With ωB97M-V//ωB97X-D3(BJ), we obtain for the gas-phase dissociative ionization e⁻ + RuCpMe(CO) → RuCpMe + CO⁺ + 2 e⁻ (remark: not checked against measurements) a thermochemical threshold energy at 0 K of 15.97 eV.
With r2SCAN, we obtain for SiO2 (P3121) (α-quartz structure, in tension along [0001], other stresses relaxed) a strain energy (at 13.8% tensile strain) of 73.0 meV/atom, a strain energy (at 15% tensile strain) of 88.1 meV/atom, a strain energy (at 17.5% tensile strain) of 123.5 meV/atom, a strain energy (at 20% tensile strain) of 166.3 meV/atom, a strain energy (at 22.5% tensile strain) of 216.8 meV/atom and a strain energy (at 25% tensile strain) of 275.1 meV/atom.
Calculations on amorphous indium-gallium-tin oxide with a cation ratio of In:Ga:Sn = 4:1:1 with r2SCAN (remark: a learned potential made the glass; not checked against measurements) yield a mean Bader charge of In of 1.95 e, a mean Bader charge of Ga of 1.95 e, a mean Bader charge of Sn of 2.54 e and a mean Bader charge of O of -1.29 e.
With r2SCAN, we obtain for the Ru–Ru solute pair (both atoms on Cu lattice sites) in copper (Fm3̄m) (108-site supercell) (remark: not checked against measurements; the interaction reaches far, so further shells and periodic images may matter; only an order of magnitude, with no vibrational entropy) a log10 of the equilibrium pairing constant (the pairs' concentration over the product of the lone atoms', all per host atom, in dilute solution at 100 °C) of 5.0 and a log10 of the equilibrium pairing constant (the pairs' concentration over the product of the lone atoms', all per host atom, in dilute solution at 400 °C) of 3.1.
With CCSD(T) with measured sublimation enthalpies, we obtain for the reaction Ru(cymene)(tmm)(g) + 14 O2(g) → Ru(s) + 14 CO2(g) + 10 H2(g) (cymene: p-cymene, tmm: trimethylenemethane) a reaction enthalpy at 298 K of -58.94 eV.
Calculations on N on the O site next to an interstitial H atom in zincite (zinc oxide) (charge 0, Cs symmetry, atom: the defect's N, with 1 H and 4 Zn as neighbours) with r2SCAN yield an on-site force constant (stiffest axis, with all other atoms held) of 46.0 eV/Å², an on-site force constant (middle axis, with all other atoms held) of 10.4 eV/Å² and an on-site force constant (softest axis, with all other atoms held) of 10.0 eV/Å².
Calculations on D0a NbPt₃ (r2SCAN structure, axes a < c < b) with r2SCAN + SOC + Boltzmann transport with a constant mean free path (remark: the same calculation in r2SCAN missed its lab check; so anisotropic that a polycrystal's value can lie far from the mean) yield an ordinary weak-field Hall coefficient at 295 K (negative if electron-like) (field along a) of 1.71 ×10⁻¹⁰ m³/C, an ordinary weak-field Hall coefficient at 295 K (negative if electron-like) (field along b) of 5.73 ×10⁻¹⁰ m³/C, an ordinary weak-field Hall coefficient at 295 K (negative if electron-like) (field along c) of 2.19 ×10⁻¹⁰ m³/C and an ordinary weak-field Hall coefficient at 295 K (negative if electron-like) (averaged over directions) of 3.21 ×10⁻¹⁰ m³/C.
Calculations on MoO2Cl2 adsorbed on a full inhibitor layer of trimethoxy(propyl)silane (bound by Si(nPr)(OMe)3 → SiC5H13O2* + CH2O* + ½ H2; 2.0 per nm²) on bare W(110) surface (1.48 nm² cell, gas at 10 Pa) with transition-state theory on r2SCAN+rVV10 (remark: not checked against measurements; the adsorbed precursor is ionized, so this holds only at about one per cell; the reference layer relaxed to a lower form; with estimated vibrations) yield a log10 of the equilibrium fractional coverage by the intact molecule, ignoring reactions (400 °C) of -4.1.
Calculations on an O atom (neighbours Zn at 1.97 Å (which has 2 O), Zn at 2.01 Å (4 O), In at 2.20 Å (6 O), In at 2.23 Å (6 O); 2.42 Å from the defect) at an O vacancy holding one H (charge -1; as H on metal; the missing O was bonded to 1 Ga and 2 Zn; nearest metals Ga at 1.7 Å, Zn at 1.9 Å, Zn at 2.1 Å, Ga at 3.2 Å and Ga at 3.6 Å) in amorphous InGaZnO4 with r2SCAN ΔSCF (remark: not checked against measurements; a learned potential made the glass; it may ionize in a larger cell; metals trap two of the electrons, and in HSE06 such forms are almost never as stable as charge +1; without the cell's charged background, about 0.2 eV higher per unit of positive charge) yield a core-level O 1s binding-energy shift (relative to its element's mean in the defect-free film) of -0.30 eV.
Calculations on an O atom (neighbours Ga at 1.90 Å (which has 3 O), Ga at 1.91 Å (5 O), Ga at 1.97 Å (5 O); 3.41 Å from the defect) at an O vacancy (charge +1; the missing O was bonded to 3 Ga; nearest metals Ga at 1.9 Å, Ga at 2.1 Å, Ga at 2.4 Å, Ga at 2.4 Å and Ga at 3.2 Å) in Ga-Zn-O in the amorphous phase (Ga:Zn at. ratio 5:1) with r2SCAN (remark: not checked against measurements; a learned potential made the glass; this form is never the stable one in HSE06) yield an isotropic ¹⁷O hyperfine coupling of -62.6 MHz, a principal ¹⁷O hyperfine value (smallest in size) of -49.9 MHz, a principal ¹⁷O hyperfine value (middle in size) of -50.1 MHz and a principal ¹⁷O hyperfine value (largest in size) of -87.7 MHz.
With LDA, we obtain for wurtzite GaN with Hf on 12.5% of the cation sites and compensating vacancies on 4.17% of the cation sites (stress-free, one quasi-random Ga40Hf6N48 cell) (remark: the same calculation in r2SCAN+rVV10 missed its lab check) an optical permittivity perpendicular to c of 5.93 and an optical permittivity along c of 6.12.
Calculations on cleavage of iodine from surface-bound AlH₃I, with AlH₃ and I both staying adsorbed, on θ-CuAl₂(001) terminated by aluminum with r2SCAN+rVV10//rev-vdW-DF2 (remark: the same calculation in rev-vdW-DF2 missed its lab check) yield an activation barrier from the adsorbed reactant of 0.30 eV.
With r2SCAN+rVV10, we obtain for a Pca2_1 Hf₀.₅Zr₀.₅O₂ (001) slab in vacuum (3 cation layers) (polar axis c, Hf and Zr in alternate planes, with 1 × (OH⁻ added on the positive face and H⁺ added on the negative face) per 26 Å² cell) (remark: not checked against measurements; sensitive to the arrangement of H) a vacuum level at the polarization's positive face minus that at its negative face of -0.29 eV and a change in ionisation energy from the bare film (from the bulk band edge, mean of both faces) of -0.41 eV.
With ωB97M-V//ωB97X-D3(BJ), we obtain for the gas-phase dissociative electron attachment e⁻ + BMe2(OtBu) → BMe(OtBu) + CH3⁻ (remark: not checked against measurements) a thermochemical threshold energy at 0 K of 4.27 eV.
Calculations on a SiCl₃ surface species on NiSi(010) with Ni and Si in the outermost layer (axis lengths b < a < c) with rev-vdW-DF2 (remark: this method missed its lab check) yield a formation energy (against HCl(g), SiH4(g) and H2(g)) of -3.47 eV.
With r2SCAN with HSE06 band edges, we obtain for an interstitial B atom in t-zirconia (with chemical potentials relative to the elements of 0 eV for B) (remark: a lower state may be missing; not checked against measurements) a formation energy with Fermi level at valence band top (charge +3) of -9.87 eV, a formation energy with Fermi level at valence band top (charge +1) of 0.15 eV, a formation energy with Fermi level at valence band top (charge 0) of 4.97 eV, a formation energy with Fermi level at valence band top (charge -1) of 9.43 eV and a formation energy with Fermi level in mid gap of -1.31 eV.